Calculated properties

Compound  Symmetry  Case  Theory  Remark  Isotropic ⁶⁹Ga hyperfine coupling a [MHz]  Axial ⁶⁹Ga hyperfine coupling b (A∥ = a + 2b) [MHz]
wurtzite gallium mononitride  P63mc  Mn substitutional on Ga next to a Li substitutional on Ga, charge 0, spin 1, about Cs symmetry, nucleus: Ga with 4 N at 1.93 to 2.02 Å, 3.19 Å from the atom with the most spin  PBEsol on HSE06 geometries  the isotropic part lacks core polarization  24.1  1.60